## bilayer of a-HfO2 on top of a-In2O3, O vacancy with added F (charge +1; 2.3 Å into the amorphous HfO2 from the interface; nearest its centre are F at 0.0 Å, In at 2.2 Å and Hf at 2.3 Å) in a stack
PBEsol on HSE06 geometries results
remark: atoms' shifts narrowly missed their lab check; one small model of the interface
defect-induced initial-state ΔE_B(In 3d) for one atom at a distance of 2.2 Å from the defect center: 0.41 eV
defect-induced initial-state Hf 4f binding-energy shift averaged over 2 atoms 2.3 Å from the defect center: 0.30 eV
defect-induced initial-state ΔE_B(O 1s) for one atom at a distance of 2.6 Å from the defect center: 0.48 eV
defect-induced initial-state O 1s binding-energy shift averaged over 3 atoms 2.7 Å from the defect center: 0.11 eV
defect-induced initial-state O 1s binding-energy shift for one atom 2.8 Å from the defect center (lower-valued of 2 site types at that distance): 0.07 eV
defect-induced O 1s BE shift without final-state effects (one atom 2.8 Å from the defect center, higher signed value of the 2 site types there): 0.22 eV